DFT results

hexagonal AlN (P63mc) with Ge substituting for 6.25% of the Al atoms (3.0×10²¹ cm⁻³), periodically repeated neutral dopants, lattice constants fixed at the undoped r2SCAN values, no SOC by r2SCAN meta-GGA (remark: not checked against measurements; its carriers are neither clearly free nor bound) -> band velocity relative to the undoped band's (corrected for the array's band folding, conduction band, at the level that one electron per dopant would reach) 1.01, spectral weight kept by the unfolded band (conduction band, at the level that one electron per dopant would reach) 83 %, share of the band on Ge (conduction band, at the level that one electron per dopant would reach) 26 %, share of the band on the replaced atom before doping (conduction band, at the level that one electron per dopant would reach) 5.7 %
hexagonal AlN (P63mc) with S substituting for 2.78% of the N atoms (1.3×10²¹ cm⁻³), neutral dopants in periodic images, cell of undoped host at r2SCAN, Cs, no SOC by LAK on r²SCAN geometries (remark: not checked against measurements) -> band velocity relative to the undoped band's (corrected for the array's band folding, conduction band, at the level that one electron per dopant would reach) 0.93, spectral weight kept by the unfolded band (conduction band, at the level that one electron per dopant would reach) 81 %, share of the band on S (conduction band, at the level that one electron per dopant would reach) 3.1 %, share of the band on the replaced atom before doping (conduction band, at the level that one electron per dopant would reach) 0.9 %
2H-phase MoS₂ (P63/mmc) with 2.08% Sb-for-S substitution (dopant concentration 7.7×10²⁰ cm⁻³), bulk layered material, ordered neutral dopants, lattice constants fixed at pristine r2SCAN+rVV10 values, SOC neglected by LAK on r²SCAN+rVV10 geometries (remark: not checked against measurements) -> band velocity relative to the undoped band's (corrected for the array's band folding, at the Fermi surface) 0.87, spectral weight kept by the unfolded band (at the Fermi surface) 80 %, share of the band on Sb (at the Fermi surface) 6.8 %, share of the band on the replaced atom before doping (at the Fermi surface) 0.6 %
F-43m BAs with [Be_B] = 1.1×10²¹ cm⁻³ (3.12% of B sites), periodically repeated neutral dopants, lattice constants fixed at the undoped r2SCAN values, no SOC by LAK on r²SCAN geometries (remark: not checked against measurements) -> band velocity relative to the undoped band's (corrected for the array's band folding, at the Fermi surface) 0.98, spectral weight kept by the unfolded band (at the Fermi surface) 92 %, share of the band on Be (at the Fermi surface) 3.2 %, share of the band on the replaced atom before doping (at the Fermi surface) 1.4 %
hexagonal ZnO (P63mc) with As substituting for 2.78% of the Zn atoms (1.2×10²¹ cm⁻³), neutral dopants in periodic images, cell of undoped host at r2SCAN, Cs, no SOC by LAK on r²SCAN geometries (remark: not checked against measurements; another form is close in energy, and other methods may prefer it) -> band velocity relative to the undoped band's (corrected for the array's band folding, at the Fermi surface) 0.92, spectral weight kept by the unfolded band (at the Fermi surface) 90 %, share of the band on As (at the Fermi surface) 2.3 %, share of the band on the replaced atom before doping (at the Fermi surface) 1.2 %
P42/mnm phase of SnO₂ in which arsenic substitutes for 2.08% of the tin atoms (5.7×10²⁰ dopants per cm³), periodically repeated neutral dopants, lattice constants fixed at the undoped r2SCAN values, no SOC by r2SCAN meta-GGA (remark: not checked against measurements) -> band velocity relative to the undoped band's (corrected for the array's band folding, at the Fermi surface) 0.96, spectral weight kept by the unfolded band (at the Fermi surface) 82 %, share of the band on As (at the Fermi surface) 7.4 %, share of the band on the replaced atom before doping (at the Fermi surface) 1.1 %
bromine-doped P6₃mc ZnO with 1.39% substitution on the oxygen sublattice (5.9×10²⁰ dopant atoms/cm³), periodically repeated neutral dopants, lattice constants fixed at the undoped r2SCAN values, no SOC by TASK on r²SCAN geometries (remark: not checked against measurements) -> band velocity relative to the undoped band's (corrected for the array's band folding, at the Fermi surface) 1, spectral weight kept by the unfolded band (at the Fermi surface) 98 %, share of the band on Br (at the Fermi surface) 0.6 %, share of the band on the replaced atom before doping (at the Fermi surface) 0.7 %
4H-SiC (space group P6₃mc) with 1.56% of the C atoms replaced by Be (7.6×10²⁰ cm⁻³), dopants: neutral and periodic, site: quasi-cubic, neighbors: 4 Si, lattice: undoped r2SCAN, site symmetry: 3m, SOC: off by HSE06 on r²SCAN geometries (remark: not checked against measurements; another form is close in energy, and other methods may prefer it) -> band velocity relative to the undoped band's (corrected for the array's band folding, valence band, at the level that one hole per dopant would reach) 0.94, spectral weight kept by the unfolded band (valence band, at the level that one hole per dopant would reach) 77 %, share of the band on Be (valence band, at the level that one hole per dopant would reach) 0.6 %, share of the band on the replaced atom before doping (valence band, at the level that one hole per dopant would reach) 1.1 %